DFT results

[PET-OMAD-S+D3(BJ) (machine-learned potential)] PbSbS2Br (#12), substitutional phosphorus impurity at the sulfur site (PS) (4-fold site), 1/12 substitution: substitution energy = 1.7 eV
[DFT (r2SCAN)] SiGe (#164), substitutional boron impurity at the silicon site (BSi) (next to 4 Si), (0001)-oriented, in-plane biaxial strain of -1.2%, 1 of 16 sites doped (remark: doubtful: it includes the strain energy of another functional's geometry): substitution energy = 0.8 eV
[DFT (PBE)] GaAl3PAs3 (#160), substitutional zinc impurity at the gallium site (ZnGa), 1/4 substitution: substitution energy = 0.9 eV
[PET-OMat-S (machine-learned potential)] galena (PbS) (#225), substitutional selenium impurity at the sulfur site (SeS), 1/16 substitution: substitution energy = 0.0 eV